DFT results

formula	symmetry	case	method	remark	bulk modulus [GPa]	experiment
Au	Fm-3m	-	rSCAN	-	155	bulk modulus = 166 GPa (298 K)
L10 CoPt	P4/mmm	-	EAM (force field)	-	236	-
ordered Mg2Hf0.5Ti0.5S4	P2221, no. 17	-	MACE-MPA-0+D3(BJ) (machine-learned potential)	-	70	-
V3Mo2N5	R-3m, no. 166	-	PET-OMat-S (machine-learned potential)	-	290	-
WMo2N3	P-3m1	-	PET-MAD-S 1.6 (machine-learned potential)	-	308	-
TiTaAl2	C2/m	-	DFT (LDA)	-	149	-
Hf6TaB7	C2/m, no. 12	-	PET-OMat-S (machine-learned potential)	-	169	-
La2CrNiO6	Fm-3m, no. 225	-	MACE-MPA-0 (machine-learned potential)	-	191	-
WHf2SnS8	C2/m, no. 12	-	PET-OMAD-S (machine-learned potential)	-	32	-
Li3BiSe3	R3c, no. 161	-	DFT-PBEsol	-	23	-
ScH2F	P4/mmm, no. 123	-	DFT-PBEsol	-	58	-
HfSiO4	F-43m, no. 216	-	PET-OMat-S (machine-learned potential)	-	108	-
Mg3Cu5O8	Pm	-	MACE-MPA-0 (machine-learned potential)	-	120	-
TiWCo4	Pmma, no. 51	-	PET-OMat-S (machine-learned potential)	-	211	-
Cd5HgS5Se	P3m1, no. 156	-	PET-OMAD-S (machine-learned potential)	-	58	-
fcc Fe	Fm-3m	-	DFT-PBE	not the ground state; doubtful	212	bulk modulus = 127 GPa (fcc, zero-pressure term of linear pressure fit, synchrotron X-ray diffraction)
rock-salt TiC	Fm-3m	on the lattice of TiN	DFT-PBE	-	317	TiC (Fm-3m): bulk modulus = 247 GPa (initial value from lattice parameter compression, shock-based marker pressure scale, high-pressure X-ray diffraction)
Sc2LaAlO6	R3, no. 146	-	SevenNet-0 (machine-learned potential)	-	161	-
AgAlTe2	I-42d	-	PET-OMAD-S (machine-learned potential)	-	47	-
FeCoPdNi	Pmmm, no. 47	-	PET-OMat-S (machine-learned potential)	-	180	-
CdHgS2	P-4m2	-	PBE+D3(BJ)	-	58	-
Cs2BaSnI6	P4/m, no. 83	-	PET-OMat-S (machine-learned potential)	-	13	-
ordered Hf0.5Zr0.5GeO4	Cm, no. 8	-	SevenNet-l3i5 (machine-learned potential)	-	163	-
Ti3AlSi	Pm-3m, no. 221	-	DFT-PBE	-	93	-
NaBaZrTaO6	F-43m, no. 216	-	SevenNet-l3i5 (machine-learned potential)	-	166	-
Hf5Si4N	R-3m, no. 166	-	MACE-MPA-0 (machine-learned potential)	-	142	-
Ca2TiFeO6	P4/mmm, no. 123	-	PET-OMat-S (machine-learned potential)	-	153	-
PbSi2N4	P21/m	-	PET-OMat-S (machine-learned potential)	-	157	-
ordered Sn0.2Si0.8C	I-4m2, no. 119	-	PET-OMAD-S (machine-learned potential)	-	196	-
V6GaPb	Pm-3	-	PET-OMat-S (machine-learned potential)	-	139	-
InGa3Al2P6	P3m1, no. 156	-	DFT-PBEsol	-	81	-
BiNiO3	R3c, no. 161	-	SevenNet-l3i5 (machine-learned potential)	doubtful: it relaxed to a cell whose proportions differ from the given one's by over 8%	109	-